First-principles data

diffusion of the O vacancy in bulk monoclinic HfO2 (charge 0) was studied in DFT-PBEsol (remark: the same calculation in r2SCAN missed its lab check; not relaxed in its magnetic state), where its migration barrier of the O vacancy equals 1.78 eV.